Calculations on the reaction acac* → CH3CCHC(CH3)O* + O* on Al-terminated θ-CuAl2(001) (acac: acetylacetonate) with harmonic transition-state theory on rev-vdW-DF2 (remark: this method missed its lab check on barriers; the surface itself rearranges) yield a log10 of the forward rate constant in s⁻¹ (200 °C) of 11.9, a log10 of the forward rate constant in s⁻¹ (300 °C) of 12.2 and a log10 of the forward rate constant in s⁻¹ (400 °C) of 12.4.